Crystal & Space group & System & Theory & Remark & Highest-frequency Γ mode without LO–TO splitting [cm-1] \\
\hline
Hg$_2$Al & No. 65 & - & PET-MAD-S 1.6 (machine-learned potential) & without LO-TO splitting & 200 \\
MgCdZnO$_3$ & No. 164 & -3% strain applied along the [0001] axis & r²SCAN & without LO-TO splitting & 616 \\
Na$_2$CuGaF$_6$ & No. 12 & - & SevenNet-l3i5 (machine-learned potential) & without LO-TO splitting & 519 \\
K2AlF5 & P4/mmm & - & GGA-PBEsol & without LO-TO splitting & 623 \\
ScHf$_3$O$_2$S$_2$ & No. 156 & - & SevenNet-0 (machine-learned potential) & doubtful: it relaxed to a cell whose proportions differ from the given one's by over 8%; without LO-TO splitting & 386 \\
TiIr$_5$P & No. 123 & in the TiPt$_5$P lattice & HISS & without LO-TO splitting & 325 \\
Ba$_2$HgO$_3$ & No. 166 & - & MACE-MPA-0 (machine-learned potential) & without LO-TO splitting & 651 \\
TiWSi$_2$C$_4$ & No. 156 & - & HSE06 & without LO-TO splitting & 791 \\
YCoAl$_2$ & No. 63 & uniaxial strain ∥ [100]: +1.5%, transverse dimensions constant & PET-OMat-S (machine-learned potential) & without LO-TO splitting & 331 \\
InGaY$_2$N$_4$ & No. 160 & - & r²SCAN & without LO-TO splitting & 662 \\
Ni$_2$Ag$_2$Zn & No. 139 & - & HSE06 & without LO-TO splitting & 236 \\
Mn2CoGe & F-43m & - & CHGNet 0.3.0 (machine-learned potential) & without LO-TO splitting & 147 \\
Hg3Se2Te & P3m1 & - & Stillinger-Weber (force field) & without LO-TO splitting & 210 \\
A15 Ta$_3$Au & - & (001)-plane biaxial strain: +1%, cell clamped out of plane & HSE06 & without LO-TO splitting & 247 \\
Ba2Te2SeS & P1 & -1.2% biaxial strain in the (001) plane & r²SCAN & without LO-TO splitting & 278 \\
AlSc$_2$Zr & No. 123 & - & GGA-PBEsol & without LO-TO splitting & 270 \\
Ti2GeSi2 & Immm & - & PET-OMat-S (machine-learned potential) & without LO-TO splitting & 446 \\
Ga4P3As & P3m1 & -1% biaxial strain in the (11-20) plane & GGA-PBEsol & without LO-TO splitting & 382 \\
CsKSb$_2$SSe$_3$ & No. 1 & -0.75% equibiaxial strain in (001) & GGA-PBEsol & without LO-TO splitting & 317 \\
TaZnGaGe & I-4m2 & - & MACE-MPA-0 (machine-learned potential) & without LO-TO splitting & 235 \\
rock-salt SnSe & Fm-3m & -1.2% uniaxial strain along [110] & PET-OMAD-S (machine-learned potential) & without LO-TO splitting & 39 \\
NaFePb2O6 & R3 & - & r²SCAN & without LO-TO splitting & 610 \\
Y$_3$Au$_2$In & No. 123 & -2% equibiaxial strain in (100) & HSE06 & without LO-TO splitting & 174 \\
BiIn$_3$S$_2$Te$_4$ & No. 160 & - & rVV10 & without LO-TO splitting & 206 \\
Cu$_6$SnWSe$_4$S$_4$ & No. 44 & +1.6% equibiaxial strain in (010) & PET-OMat-S (machine-learned potential) & without LO-TO splitting & 406 \\
TiWAl & No. 107 & - & HSE06 & without LO-TO splitting & 344 \\
VPd & No. 129 & - & GGA-PBEsol & without LO-TO splitting & 255 \\
HfZrMo$_2$Si$_2$ & No. 107 & - & r²SCAN & without LO-TO splitting & 360 \\
BeInAlTeSe3 & P1 & at 1.5 GPa & r²SCAN & without LO-TO splitting & 476 \\
In$_2$Ga$_4$PBi$_5$ & No. 156 & - & r²SCAN & without LO-TO splitting & 320 \\
YCuS2 & P3m1 & - & SevenNet-0+D3(BJ) (machine-learned potential) & without LO-TO splitting & 341 \\
Ta2Si & I4/mcm & - & r²SCAN & without LO-TO splitting & 437 \\